Vacancy-trapped sulfur in cubic tantalum (Im-3m) (S at a site neighboring 5 Ta) was studied in r2SCAN, where its minimum S-Ta distance equals 2.54 angstrom and its distance from S to the nearest ideal Ta lattice site (vacant) equals 0.75 angstrom.